DFT results

TaSi4C5 (R3m) by GFN1-xTB (tight binding) => density of states within about 0.2 eV of the Fermi level 0.284 states/eV per atom